Calculated properties

formula & space group & functional & atomic volume [Å^3/atom] \\
\hline
YIrZn & Cmcm & BEEF-vdW & 19 \\